Dy4HgSe2 in I4/mmm | r2SCAN+rVV10 | ρ 9.29 g/cc | formation energy with respect to competing phases 105 meV/atom | N(E_F) 0.56 per eV per atom